Calculated properties

amorphous InGaZnO4, In atom (with a share of the trapped electrons; neighbours O at 2.12, 2.15, 2.26 and 2.29 Å; nearest metal Zn at 2.99 Å; 2.86 Å from the defect) at interstitial H (charge -1; as a hydroxyl; nearest metals Zn at 2.6 Å, Zn at 2.7 Å, In at 2.7 Å, In at 2.9 Å and Zn at 3.4 Å) by LAK ΔSCF on r²SCAN geometries (remark: not checked against measurements; a learned potential made the glass; it may ionize in a larger cell; metals trap two of the electrons, and in HSE06 such forms are almost never as stable as charge +1; without the cell's charged background, about 0.2 eV higher per unit of positive charge) → In 3d core-level shift (CLS) from the mean In binding energy in the pristine film -0.79 eV